Computed values

rev-vdW-DF2 run on ordered InSe₀.₅S₀.₅, 2D sheet, 180°-twisted bilayer, S-on-Se stacking (remark: doubtful) finished: electron affinity = 4.74 eV